InIr2O6(11-20) surface [P-31m], 7.7 Å thick; HISS (remark: doubtful: the cells may differ in a second way, such as a distortion that only some of them made, so their differences needn't come from the stated change); magnetic moment per atom 0.26 μB/atom
DyNiSi2 [Cmcm]; mBEEF (remark: not the ground state); magnetic moment per atom 1.18 μB/atom
CrCs2I6In [Fm-3m]; optPBE-vdW (remark: not the ground state); magnetic moment per atom 0.30 μB/atom
BiFeO4(110) surface [I4_1md], 9.7 Å thick; HSE06 hybrid DFT; magnetic moment per atom 0.50 μB/atom
elpasolite Cl6Cs2FeNa(110) surface, 10.9 Å thick; r2SCAN+rVV10; magnetic moment per atom 0.50 μB/atom
Mg2TiAu3 [P4/mmm], (101) surface, 9.1 Å film; DFT (PBEsol); magnetic moment per atom 0.00 μB/atom
FeIr2Ni8 [C2/m]; DFT (PBEsol) (remark: doubtful); magnetic moment per atom 0.65 μB/atom
CrRh3 [P6_3/mmc]; mBEEF (remark: doubtful); magnetic moment per atom 0.43 μB/atom
Fe2Pd8Sb(100) surface [C2/m], 20.0 Å thick; r2SCAN meta-GGA; magnetic moment per atom 0.75 μB/atom
AsRu6Ti5, film with its surfaces parallel to the (001) planes, ≈13-Å-thick layer with the outermost Ti substituted by V, indices in the ordered crystal's lattice basis; DFT (PBEsol); magnetic moment per atom 0.05 μB/atom
CuNi2Ru(11-20) surface [R3m], 6.4 Å thick; DFT (PBEsol) (remark: doubtful); magnetic moment per atom 0.28 μB/atom
AuCu3Eu2Ge4 [C222]; r2SCAN meta-GGA; magnetic moment per atom 1.36 μB/atom
F4KMn [P2_1/c]; r2SCAN+rVV10; magnetic moment per atom 0.67 μB/atom
Co3Fe5(100) surface [I4/mmm], 4.0 Å thick; WC; magnetic moment per atom 2.41 μB/atom
CoFe2Se4 [C2/m]; HSE06 hybrid DFT; magnetic moment per atom 1.00 μB/atom
TiVO4 [C2221], (110) surface, 9.2 Å film; DFT (PBEsol); magnetic moment per atom 0.16 μB/atom
Al6GdY2Zn6 [Fmmm]; DFT (PBEsol); magnetic moment per atom 0.47 μB/atom
Pd2SnU2(100) surface [P4/mbm], 3.7 Å thick; r2SCAN meta-GGA; magnetic moment per atom 1.07 μB/atom
FePt2(001) surface [I4/mmm], 17.0 Å thick; r2SCAN meta-GGA; magnetic moment per atom 1.32 μB/atom
CuGaMn, film with its surfaces parallel to the (11-20) planes, roughly 8 Å in thickness, outermost Cu sites occupied by Ni; HSE06 hybrid DFT; magnetic moment per atom 1.46 μB/atom
Ba2O12Os2PbSn [C2]; vdW-DF2; magnetic moment per atom 0.11 μB/atom
L12 Pd3V(111) surface, 11.1 Å thick; r2SCAN+rVV10; magnetic moment per atom 0.43 μB/atom
Sc4Ir2Si, (0001) film, about 15 Å thick (on the ordered crystal's own axes), with Ti for the outermost Sc; DFT (PBEsol); magnetic moment per atom 0.08 μB/atom
BaIrO6Sb(11-20) surface [P312], 8.0 Å thick; HSE06 hybrid DFT; magnetic moment per atom 0.07 μB/atom
Os2PuSi2(100) surface [I4/mmm], 6.1 Å thick; DFT-LDA; magnetic moment per atom 1.05 μB/atom
SrRuTeO6 [P312]; r2SCAN meta-GGA; magnetic moment per atom 0.22 μB/atom
Fe4NiPt, film with its surfaces parallel to the (110) planes, ≈8-Å-thick layer with the outermost Fe substituted by Co, indices in the ordered crystal's lattice basis; HSEsol; magnetic moment per atom 1.91 μB/atom
Co3Rh(311) surface [Pm-3m], 5.4 Å thick; HSE06 hybrid DFT; magnetic moment per atom 1.82 μB/atom
CuMnO2 [I4_122]; LDA+U; magnetic moment per atom 1.00 μB/atom
PdPuZn [Imma]; PBEsol+SOC; magnetic moment per atom 1.73 μB/atom
Fe3MnNi2Pt6 [C2/m]; HSE12s (remark: not the ground state); magnetic moment per atom 1.64 μB/atom
Co4Ag4Cu3Ru [Cm]; DFT (PBEsol); magnetic moment per atom 0.63 μB/atom